Computed values

compound; case; method; remark; log10 of the uptake rate on TiN(100) over that on Si3N4 (150 °C); log10 of the uptake rate on TiN(100) over that on Si3N4 (250 °C); log10 of the uptake rate on TiN(100) over that on Si3N4 (350 °C)
bare TiN(100) versus amorphous Si3N4 with 4.3 NH2 and 4.3 NH per nm²; initial uptake of (cyclopentadienyl)tris(dimethylamido)zirconium with no inhibitor, precursor at 10 Pa; transition-state theory on r2SCAN+rVV10 (no better than guessing on published processes); "this method missed its lab check on sticking probabilities; first steps on ideal surfaces, not a film's selectivity; one patch of a glass that a learned potential made; the slab has a lower form; this approach missed its lab check on selectivity; uptake on TiN(100) may be too high"; 1.3; 2.6; 3.3